Task: estimate the DD-r2SCAN result for a vacancy–gallium defect pair (V_O–Ga_Zn) in ZnGaInO4 (space group P2/m) (with its cations ordered, on the O site with 3 In + 1 Zn neighbours at a mean 2.12 Å, net spin 0 μB at charge +3 and 1 μB at charge +2) (remark: one charge is never the lowest (negative U); the pair isn't bound at some charges).
Answer: mass-weighted lattice relaxation ΔQ between the +3 and +2 charge states 3.68 amu^½ Å and ΔR_max between charge states +3 and +2 0.18 angstrom